Simulation summary

| Crystal | Case | Functional | Remark | Binding energy of the Ta 4f7/2 photoemission line (zero at the Fermi level, calibrated using one measured line) [eV] | Ta 4f7/2 binding energy shift relative to the substrate peak [eV] |
|---|---|---|---|---|---|
| bare Ta(110) | surface Ta atom (bonded to H and 10 Ta, and to Ge of the adsorbate; 0.1 Å above the adsorbate-free surface's top heavy atom; one of 2 alike) beside reacted GeH4 (split into GeH (on Ta) and 3 × H (on Ta)), coverage 0.81 per nm² | RPBE ΔSCF on r2SCAN+rVV10 geometries | its lab check passed, but had no case like this; other products may be lower | 21.89 | 0.32 |